PBE0-D3(BJ)/SMD//B3LYP-D4 gives the aqueous cleavage of the Si-N bond of SiF3-NHBH2 (a cluster model of SiBN) by H3PO4 (3 further explicit waters, etchant at 1 mol/L, associative path) (remark: this method missed its lab check; in ωB97M-V/SMD it lies below a neighboring minimum, so is no barrier from that side) a Gibbs free energy of TS3 (Si-N bond cleavage) relative to the separated reactants at 25 °C of 30.0 kJ mol⁻¹.